| Crystal | System | Method | Remark | ΔE$_{rxn}$ (separated reactants → separated products, lowest-energy surface configuration found) [eV] |
|---|---|---|---|---|
| LaF$_3$ surface with (0001) orientation | ligand transfer F* + AlH(CH3)2 → H* + AlF(CH3)2, which hands H to a top La atom (originally bonded to 9 F), cell area 1.33 nm² | rev-vdW-DF2//r2SCAN+rVV10 | not checked against measurements; a ligand lies under the surface in that form | 0.27 |